Calculated properties

Task: estimate the DD-RSH-CAM result for a Sc atom occupying a Si lattice site in Si2CN4 (Aea2, no. 41) (remark: a charge may not be stable; the carriers may be the host's own; a further charge may be stable; this method missed its lab check).
Answer: lowest stable charge -2 e

Q: What does r²SCAN give for a normal Si-Si bond close to the SiO2/Si0.25Ge0.75(001) interface, with the Si0.25Ge0.75 relaxed (0.7 Å into the Si0.25Ge0.75 from interface 2, total charge 0, reaction: Si-Si + H2O → Si-OH + H-Si) (remark: one path at one site in one model; the bonds that change differ from those named; not checked against measurements)?
A: The reverse barrier is 1.54 eV.

Q: What does r²SCAN ΔSCF give for the Y-Y pair (Y_Sn–Y_Sn) in romarchite (SnO) (charge 0, atom: Y with 5 O at 2.17 to 2.28 Å, part of the defect) (remark: such values missed their lab check, which had only other elements; less sure, as charge may have moved towards the hole)?
A: The core-level Y 3d binding-energy shift (relative to Y on Sn's site at charge +1) is -0.59 eV and the final-state (screening) part of the Y 3d shift (relative to Y on Sn's site at charge +1) is 0.25 eV.

Q: What does r²SCAN give for a Zn atom (bonded to 3 O; to 4 O without the defect; 4.00 Å from the defect) at an O vacancy holding one H (charge +1; as H on metal; the missing O was bonded to 1 In and 3 Zn; nearest metals In at 1.8 Å, Zn at 2.1 Å, Zn at 2.2 Å, Zn at 2.2 Å and In at 3.3 Å) in amorphous In-Zn oxide (In:Zn = 1:3) (remark: such values missed their lab check; a learned potential made the glass)?
A: The quadrupole coupling C_Q of ⁶⁷Zn is 41.3 MHz and the field-gradient asymmetry η is 0.76.

Task: estimate the DD-PBE0 on HSE06 geometries result for an Os atom occupying a Sn lattice site in cassiterite (SnO2) (charge +1, spin 3/2, about D2h symmetry, nucleus: O with 3 Sn at 2.05 to 2.08 Å, 3.79 Å from the atom with the most spin, mean of 4 alike).
Answer: isotropic ¹⁷O hyperfine coupling a -2.97 MHz, axial ¹⁷O hyperfine coupling b (A∥ = a + 2b) -0.52 MHz, quadrupole coupling eQVzz/h of ¹⁷O 6.71 MHz and net spin on the atom (in its Voronoi cell) 0.012 electrons

Q: What does HSE06-D3(BJ)//r²SCAN+rVV10 give for the etch step (*Ge)GeH3 + *Ge-H → *Ge + *Ge + GeH4(g) (GeH4 leaving, with a neighbour's H; once the site has reacted with 2 H2) on Ge(111), with one H on each top Ge atom (1.25 nm² cell) (remark: its k-points omit Γ, so the gap may be too wide; may include the relief of strain in an etched pit)?
A: The computed gap of the thin slab with its surface states (after the step, with any gaseous product gone) is 0.58 eV, the highest occupied level of the slab (after the step, with any gaseous product gone, relative to vacuum) is -4.89 eV and the lowest unoccupied level of the slab (after the step, with any gaseous product gone, relative to vacuum) is -4.31 eV.

Task: estimate the r²SCAN result for the Hf-Si pair (Hf_Y–Si_Y) in C-type Y2O3 (minimum-energy configuration at every charge state) (remark: the pair may not be bound; not checked against measurements).
Answer: relaxation volume (charge +2, Fermi level at the valence band top) -19.7 Å³, relaxation volume (charge +2, Fermi level at the conduction band bottom) -11.0 Å³, slope of the formation energy with tensile biaxial strain in the (001) plane (charge +2, Fermi level at the valence band top, minimum over orientations) 135 meV/%, slope of the formation energy with tensile biaxial strain in the (001) plane (charge +2, Fermi level at the valence band top, maximum over orientations) 207 meV/%, slope of the formation energy with tensile strain under uniaxial stress along [110] (charge +2, Fermi level at the valence band top, minimum over orientations) 23 meV/% and slope of the formation energy with tensile strain under uniaxial stress along [110] (charge +2, Fermi level at the valence band top, maximum over orientations) 100 meV/%

Task: estimate the r²SCAN with a full core hole result for an O atom (neighbours Zn at 1.93 Å (which has 5 O), Ga at 1.94 Å (3 O), Zn at 2.10 Å (4 O), Zn at 2.10 Å (4 O); 3.27 Å from the defect) at an O vacancy (charge 0; the missing O was bonded to 2 Ga and 2 Zn; nearest metals Zn at 1.5 Å, Ga at 1.5 Å, Zn at 2.3 Å, Ga at 2.3 Å and Ga at 3.5 Å) in a-In–Ga–Zn–O with cation ratio In:Ga:Zn = 1:3:2 (remark: such values missed their lab check; a learned potential made the glass).
Answer: shift of the onset of the O K-edge absorption (relative to the same atom without the defect) -0.35 eV and shift of the centroid of the O K-edge absorption (relative to the same atom without the defect) 0.10 eV

Task: estimate the rev-vdW-DF2 result for the band of the O-H stretch of weakly hydrogen-bonded OH bonded to Ga (one mode per cell) at the reacting site before the step O-H* + SiMe3(NMe2) → O-SiMe3* + HNMe2 on amorphous InGaZnO4 surface model (OH coverage = 6.9 nm⁻²) (slab model with a cell area of 1.2 nm²) (remark: such values missed their lab check in r2SCAN+rVV10; one small patch, and a learned potential made the glass).
Answer: harmonic wavenumber 3661 cm-1

Task: estimate the r²SCAN result for the As-F pair (As_N–F_N) in wurtzite GaN (P6_3mc, no. 186) (spin-polarized, total moment 1 μB at charge state +1 and 0 μB at charge state 0) (remark: one charge is never the lowest (negative U); this method missed its lab check).
Answer: transition level above valence band (+1/0) 1.42 eV and transition level below conduction band (+1/0) 0.95 eV

Q: What does ωB97X-D3(BJ) give for the gas-phase TS for protolytic formation of Mo(CH3O)2F4 from Mo(CH3O)F5 and CH3OH with release of HF (singlet-state reaction)?
A: The H-F distance (forming bond) is 1.06 Å and the H-F Mayer bond order (forming bond) is 0.62.

Q: What does HSE06 on r²SCAN geometries give for a Zn atom (bonded to 4 O; 3.85 Å from the defect) at an O vacancy holding two H (charge 0; as two H on metals; the missing O was bonded to 3 In and 1 Zn; nearest metals In at 2.0 Å, Zn at 2.3 Å, In at 2.5 Å, In at 2.5 Å and Zn at 2.6 Å) in a-In–Ga–Zn–O with cation ratio In:Ga:Zn = 2:1:3 (remark: such values missed their lab check; a learned potential made the glass)?
A: The quadrupole coupling C_Q of ⁶⁷Zn is -18.5 MHz.

Task: estimate the LAK on r²SCAN geometries result for a Zn atom (bonded to 4 O; 3.71 Å from the defect) at an O vacancy (charge +2; the missing O was bonded to 2 Ga and 2 Zn; nearest metals Ga at 2.1 Å, Zn at 2.2 Å, Zn at 2.5 Å, Ga at 2.6 Å and Ga at 3.4 Å) in amorphous In-Ga-Zn oxide (In:Ga:Zn = 1:2:1) (remark: such values missed their lab check; a learned potential made the glass; the sign means little, as η is near 1).
Answer: quadrupole coupling C_Q of ⁶⁷Zn -16.6 MHz

Task: estimate the RPBE//rev-vdW-DF2 result for the reaction Al(CH3CH(CH2)CH3)2Cl* → Al(CH3CH(CH2)CH3)Cl* + CH3CH(CH2)CH3* on Al/Cu-terminated η2-CuAl(001) (axes b < c < a) (remark: this method puts whole depositions too far uphill).
Answer: reaction energy (each species adsorbed separately) -0.48 eV

Task: estimate the PBEsol ΔSCF on r²SCAN+rVV10 geometries result for a C atom (in C5H7O2; bonded to 3 H and C; one of 2 alike) of reacted acetylacetone (enol) (split into C5H7O2 (on Si) and H (on N)) on clean β-Si3N4(10-10) slab (coverage 0.76 × 10¹⁴ cm⁻²) (remark: not checked against measurements; other products may be lower; less sure, as electrons probably drifted into a level that the hole pulls down).
Answer: core-level C 1s binding-energy shift (relative to C bonded to 3 H and C in gaseous Hacac, a mean over 2 such atoms) -0.05 eV

Q: What does HISS give for a regular Si-O bond near the interface of SiO2 on the polar faces of 4H-SiC (model 3) (0.2 Å into the amorphous SiO2 from interface 1, the Si face, (0001), of 4H-SiC against SiO2, total charge 0, reaction: Si-O + H2O → Si-OH + H-O) (remark: one path at one site in one model; a route with other bond changes is lower; an end point may not be fully relaxed; HSE06 and r2SCAN have different tops; r2SCAN's zero-point terms may not suit the hybrids; not checked against measurements)?
A: The energy of the transition state relative to the neutral site alone and H2O in the gas is 1.58 eV.

Task: estimate the LAK on r²SCAN geometries result for Ge-doped BAs (F-43m, 3.12% of B sites substituted, 1.1×10²¹ cm⁻³) (periodically doped with neutral impurities, r2SCAN cell parameters from before doping, excluding SOC) (remark: not checked against measurements).
Answer: number of free electrons per dopant 1

Q: What does r²SCAN ΔSCF on r²SCAN+rVV10 geometries give for a C atom (bonded to 3 C) of intact adsorbed Ru(EtCp)2 on clean Si0.5Ge0.5(100)-p(2×2) with buckled dimers (coverage 0.82 × 10¹⁴ cm⁻²) (remark: not checked against measurements; one random arrangement of the alloy; partly dissociated, with a bond stretched by over 18%)?
A: The initial-state part of the C 1s shift (relative to C bonded to 3 C and Ru in gaseous Ru(EtCp)2) is 1.05 eV.

Task: estimate the HSE06 on r²SCAN geometries result for an extra iridium atom in a bond-switched, ordinary-density glassy SiO2 model (ensemble mean over amorphous models, lowest-energy site in each) (remark: not checked against measurements; the glass is a bond-switching model).
Answer: transition level above valence band (+2/+1) 2.14 eV, transition level above valence band (+1/0) 3.26 eV and transition level above valence band (0/-1) 5.17 eV

Q: What does r²SCAN on r²SCAN+rVV10 geometries give for a Pt atom (in C9H15Pt; bonded to 8 C) of the adsorbed product of the step Pt(MeCp)Me3 → C9H15Pt* + H* (Pt(MeCp)Me3 dissociates at a C-H bond of the ring's methyl) on Pt(111) with one fcc-bound O atom per four top-layer Pt atoms (2×2 periodicity) (coverage 0.94 × 10¹⁴ cm⁻²) (remark: the program warned about the relaxation's electronic state; the product may have lower forms)?
A: The Bader charge of Pt (ground state) is 0.48 e, the Bader charge of Pt (with the core hole, counting its charge) is 0.44 e and the adsorbate's gain of Bader electrons with the core hole (which overstates the charge transfer) is 0.83.

Task: estimate the r²SCAN ΔSCF result for an In atom (with a share of the trapped electrons; neighbours O at 2.11, 2.14, 2.17 and 2.19 Å; nearest metal In at 2.92 Å; 4.39 Å from the defect) at interstitial H (charge -1; as a hydroxyl; nearest metals Zn at 2.5 Å, Zn at 2.6 Å, Zn at 2.6 Å, In at 2.7 Å and In at 2.8 Å) in In-Zn-O in the amorphous phase (In:Zn at. ratio 2:1) (remark: not checked against measurements; a learned potential made the glass; it may ionize in a larger cell; metals trap two of the electrons, and in HSE06 such forms are almost never as stable as charge +1; without the cell's charged background, about 0.2 eV higher per unit of positive charge).
Answer: core-level In 3d binding-energy shift (relative to its element's mean in the defect-free film) -0.18 eV

Task: estimate the ωB97M-V//ωB97X-D3(BJ) result for an intermediate of the gas-phase ligand exchange PtF6 + SiCl4 → PtClF5 + SiCl3F (triplet, whose only reacting bonds are the old Pt-F and the new Si-F) (remark: not checked against measurements; strong spin-orbit coupling is left out).
Answer: enthalpy at 298 K relative to the separated reactants -103.0 kJ/mol

Task: estimate the rev-vdW-DF2//r²SCAN+rVV10 result for the reaction AlCl3 → AlCl2* + Cl* (dissociative adsorption) on bare Co(0001) (0.84 nm² cell) (remark: r2SCAN+rVV10 missed its lab check on barriers; a barrierless path may exist; a higher saddle may lie on the way; the saddle covers only a later part of the step; the saddle may be that of another motion).
Answer: activation barrier (from the start of the path) 0.02 eV and transition-state energy (relative to the separated reactants) -1.88 eV

Q: What does HSE06 on r²SCAN geometries give for B substituting for Ga at the Ga core of a 90° Shockley partial in GaSb (F-43m, no. 216) (Burgers vector 1/6⟨112⟩, line along ⟨110⟩, glide plane (111), core structure: glide set, with the double-period reconstruction, one defect per 17.3 Å of line) (remark: not checked against measurements; an electronic state is unsure)?
A: The most stable charge state (at the core, Fermi level at mid-gap) is 0.00 e and the most stable charge state (in the bulk, Fermi level at mid-gap) is 0.00 e.

Q: What does PBE0-D3(BJ)//ωB97X-D3(BJ) give for the gas-phase dissociation NbF5(NHMe2) → NbF4(NHMe2) + F (remark: not checked against measurements)?
A: The bond dissociation energy at 0 K is 5.30 eV.

Task: estimate the r²SCAN on r²SCAN+rVV10 geometries result for an F atom (in ClF2; bonded to Cl; F-Cl 1.65 Å) of reacted ClF3 (split into ClF2 (on O) and F (on Hf)) on fluorinated (001) surface of monoclinic HfO2 with a bridging F coverage of 7.6 nm⁻² (coverage 0.95 × 10¹⁴ cm⁻²) (remark: one of several forms of this termination; the surface is metastable, as it has a lower form; other products may be lower; less sure, as electrons probably drifted into a level that the hole pulls down).
Answer: Bader charge of F (with the core hole, counting its charge) 0.12 e and adsorbate's gain of Bader electrons with the core hole (which overstates the charge transfer) 0.28

Task: estimate the HSE06 result for La substituting for Si near the interface of SiO2 on Si3N4 (distance to interface 2 = 1.8 Å, in a-SiO2, nearest neighbors 1 × N, 3 × O) (remark: one site in one model; shallow levels aren't counted).
Answer: stable charge with the Fermi level at the VBM of amorphous Si3N4 0.00 e and stable charge with the Fermi level at the CBM of amorphous Si3N4 -1 e

Task: estimate the r²SCAN result for vacancy-mediated migration of In in Ti2AlN (P6_3/mmc, no. 194) (substitutional on the Al site, paired with V_Al) (remark: not checked against measurements; activation energies built on it missed their lab check).
Answer: migration barrier (within the (001) plane) 0.77 eV and top of the highest hop in which the guest moves (above the lowest guest-vacancy pair) 0.66 eV

Task: estimate the HSE06+D3(BJ)//r²SCAN+rVV10 result for Pd_2 on fully CH3-terminated Si(111) (one CH3 on each top Si atom) (most stable cluster geometry obtained, surface reaction not included) (remark: the same calculation in r2SCAN+rVV10 missed its lab check; an atom lies within the surface; the lowest form lies wholly beneath the top layer; a much lower form may have been missed; rests on an intact structure that is metastable against reacting with the surface; a lower structure may have been missed; the heaped form may be barely stable, or a saddle; the flat form isn't level).
Answer: binding energy per atom against free atoms (positive if bound) 3.24 eV

Task: estimate the RPBE on r²SCAN+rVV10 geometries result for one Sr atom on substrate-free monolayer 1H-WS2 with a W-centred vacancy complex that includes all six S neighbours, three from each face (remark: the same calculation in r2SCAN+rVV10 missed its lab check; the empty opening is metastable).
Answer: binding energy (at its deepest site, against the free atom, positive if bound) 4.73 eV, energy relative to the free atom (at the transition state for passing through) -3.78 eV, energy relative to an adatom on the pristine sheet (at its deepest site) -4.50 eV and energy relative to an adatom on the pristine sheet (at the transition state for passing through) -3.55 eV

Task: estimate the r²SCAN on HSE06 geometries result for Mg on Si's site next to P on Si's site in 4H-SiC (P63mc) (4H polytype, charge 0, spin 1/2, on the quasi-cubic site of Si and the quasi-cubic site of Si, about C1 symmetry, nucleus: Si with 4 C at 1.87 to 1.89 Å, 1.87 Å from the atom with the most spin).
Answer: net spin on the atom (in its Voronoi cell) 0.004 electrons

Q: What does r²SCAN on r²SCAN+rVV10 geometries give for a surface W atom (bonded to O and 10 W, and to O and Mo of the adsorbate; 1.2 Å below the adsorbate-free surface's top heavy atom) beside reacted MoO2Cl2 (split into ClMoO2 (on W) and Cl (on W)) on W(110)-(2×1)-O (θ = 1/2, 3-fold hollow sites) (coverage 0.88 × 10¹⁴ cm⁻²) (remark: other products may be lower)?
A: The Bader charge of W (ground state) is 0.58 e and the Bader charge of W (with the core hole, counting its charge) is 0.00 e.